Calculated properties

Q: What does r2SCAN on r2SCAN+rVV10 geometries give for intact adsorbed EtCOOH on bare α-Al2O3(0001) (coverage 0.73 per nm²) (remark: at best metastable, as a reacted form is lower)?
A: The change in the vacuum energy level from the adsorbate-free to the adsorbate-covered surface is -0.84 eV.

Task: estimate the r2SCAN+rVV10 result for trimethylindium adsorbed on a full inhibitor layer of aniline (bound by aniline → C6H6N* + ½ H2; 2.6 per nm²) on bare Mo(110) (1.54 nm² cell) (remark: not checked against measurements).
Answer: E$_{ads}$ of the molecule (negative = bound) -0.81 eV

Task: estimate the r2SCAN meta-GGA result for an O atom (bonded to 2 In, 1 Ga and 1 Zn at 2.02 to 2.24 Å) in amorphous InGaZnO4 (cooled at 270 K/ps) (defect-free, quenched sample 3) (remark: such values missed their lab check; a learned potential made the glass).
Answer: ¹⁷O NMR quadrupolar coupling parameter C_Q -2.40 MHz and η$_{Q}$ 0.84

Task: estimate the harmonic transition-state theory on rev-vdW-DF2 result for the reaction Mo((CH3)3CNH)(NH2)* → Mo((CH3)3CNH2)(NH)* on Mo/N-terminated β-Mo2N(001) (remark: this method missed its lab check on barriers).
Answer: base-10 logarithm of the reverse reaction rate constant in s⁻¹ at 300 °C 4.2

Q: What does PBEsol ΔSCF on r2SCAN+rVV10 geometries give for a surface Hf atom (bonded to 6 O, and to O of the adsorbate; 1.6 Å below the adsorbate-free surface's top heavy atom; one of 2 alike) beside the adsorbed product of the step O-H* + Hf(OiPr)4 → O-Hf(OiPr)3* + iPrOH on hydroxylated monoclinic HfO2(-111), with 2.3 terminal OH and 2.3 bridging OH per nm² (coverage 0.76 per nm²) (remark: its lab check passed, but had no case like this; the product may have lower forms; less sure for a transition metal in a compound)?
A: The ΔBE(Hf 4f7/2) vs. the substrate peak is 0.14 eV.

Task: estimate the PBEsol on HSE06 geometries result for a copper substitutional in Si (charge 0, spin 1/2, about Cs symmetry, nucleus: Cu with 4 Si at 2.28 to 2.37 Å, part of the defect, 2.37 Å from the atom with the most spin) (remark: transition-metal guests' couplings missed their lab check; not the lowest state that a search found; not HSE06's ground state; a mean over unlike nuclei or directions; may be spin-contaminated; sensitive to the k-mesh; rough, as it's sensitive to the k-mesh; the orbital term is left out, and may be large).
Answer: ⁶³Cu anisotropic hyperfine constant b (A∥ = a + 2b) -36.8 MHz

Q: What does HSE06 hybrid DFT give for the magnesium interstitial in wurtzite BeO (remark: the guest may have taken a host atom's site; this charge state isn't settled)?
A: The nearest-neighbour Mg–O distance, charge state -1 is 1.90 angstrom and the nearest-neighbour Mg–O distance, charge state -2 is 1.89 angstrom.

Task: estimate the CCSD(T)//PBE0-D3(BJ) result for the gas-phase reaction Zr(NHEt)(NMe2)3 → Zr(NMe2)3 + NHEt (remark: not checked against measurements).
Answer: DH_298 (bond dissociation enthalpy) 390.9 kJ/mol

Task: estimate the RPBE ΔSCF on r2SCAN+rVV10 geometries result for a surface Co atom (bonded to 7 Si, and to Si of the adsorbate; 0.4 Å below the adsorbate-free surface's top heavy atom) beside reacted SiHCl3 (split into Cl2Si (on Co and Si), H (on Si) and Cl (on Co and Si)) on bare CoSi2(111), ending in a Si-Co-Si trilayer (coverage 0.91 per nm²) (remark: its lab check passed, but had no case like this; other products may be lower).
Answer: ΔBE(Co 2p3/2) vs. the substrate peak 0.34 eV

Q: What does r2SCAN-D4/SMD//B3LYP-D4 give for aqueous-phase silicon–oxygen bond scission by HF with H$_{3}$O⁺ participation in silicon oxynitride modeled as the Si(NH$_{2}$)$_{2}$(OH)-OSiH$_{3}$ cluster (with 3 extra water molecules treated explicitly, 1 mol L⁻¹ preassembled etchant, via an associative pathway) (remark: this method missed its lab check; in ωB97M-V/SMD it lies below a neighboring minimum, so is no barrier from that side)?
A: The fourth transition-state free energy with respect to infinitely separated reactants (2 hydrogen transfers, 25 °C) is -92.2 kJ/mol and the G$_{rel}$ (TS5, H transfer, 25 °C, zero at separated reactants) is -89.6 kJ/mol.

Task: estimate the r2SCAN+rVV10 result for the reaction Si-O + H2 → Si-H + H-O of one molecule with one Si-O bond in amorphous SiO$_{2}$ with one OH group per six Si atoms (Si$_{36}$O$_{75}$H$_{6}$ model) (for one 1.63 Å Si–O bond selected for low product energy, attacked Si coordinated by 4 O, leaving O by 2 Si, Si–O–Si angle 125°) (remark: barely checked against measurements; the glass is a bond-switching model; probably about 0.2 eV too low, to judge by coupled cluster on molecules).
Answer: energy of the transition state with respect to the separated reactants (free molecule and glass) 2.51 eV and activation barrier ΔE‡ referenced to the molecule's most stable precursor state at the bond 2.33 eV

Q: What does rev-vdW-DF2 give for the band of the Si-O stretch of O bonded to Hf and Si (mixed with the Hf-O stretch of O bonded to Hf and Si; one mode per cell) at the reacting site before the step O-HfCl3* + H2S → O-HfCl2(SH)* + HCl (earlier: HfCl4 binds at O-H and loses Cl as HCl) on α-cristobalite SiO$_{2}$(101) surface with 4.9 single silanol groups per nm² (1.6 nm² per periodic cell) (remark: such values missed their lab check in r2SCAN+rVV10)?
A: The ν̃_harm is 997 cm^-1.

Q: What does ωB97M-V/C-PCM//B3LYP-D4 give for Si-O bond breaking by F⁻(aq) in SiO$_{2}$ modeled as a Si(OH)F$_{2}$-OSiH$_{3}$ cluster (2 additional explicit H₂O, etchant at 1 mol L⁻¹, alternative pathway (associative) rather than the lowest found) (remark: this method missed its lab check)?
A: The largest free energy barrier at 25 °C measured from the reactants or any preceding minimum is 76.3 kJ/mol.

Q: What does HSE06 hybrid DFT give for a Si dangling bond (backed by three C) near the interface of SiO2 on the polar faces of 4H-SiC (0.8 Å into the 4H-SiC from interface 1, the Si face, (0001), of 4H-SiC against SiO2, total charge -1, reaction: Si-H + H in a bond of the channel → bare Si + H2) (remark: one path at one site in one model; the bonds that change differ from those named; an end point may not be fully relaxed; the reactants have a lower arrangement; this method missed its lab check)?
A: The energy of the initial state relative to the neutral dangling bond alone, H2 in the gas and an electron at the conduction edge of 4H-SiC is 0.77 eV.

Q: What does harmonic transition-state theory on optB88-vdW//rev-vdW-DF2 give for CNH$_{2}$* → NH$_{2}$* + C* on Si-terminated NbSi$_{2}$(10$\bar{1}$2) (remark: the same calculation in rev-vdW-DF2 missed its lab check on barriers; the surface itself rearranges)?
A: The log10 k$_{fwd}$ (s⁻¹) at 200 °C is 2.1, the log10 k$_{fwd}$ (s⁻¹) at 300 °C is 4.1 and the log10 k$_{fwd}$ (s⁻¹) at 400 °C is 5.5.

Task: estimate the scalar-relativistic r2SCAN result for a two-atom system of uncharged Sr and In in free space (state: lowest found, ratio: interaction energy / unscreened nuclear repulsion energy) (remark: not checked against measurements).
Answer: screening function at an interatomic distance of 1.3 Å 0.00332, screening function at an interatomic distance of 1.4 Å 0.00249, screening function at an interatomic distance of 1.5 Å 0.00187, screening function at an interatomic distance of 1.6 Å 0.00141, screening function at an interatomic distance of 1.8 Å 0.000798 and screening function at an interatomic distance of 2 Å 0.000439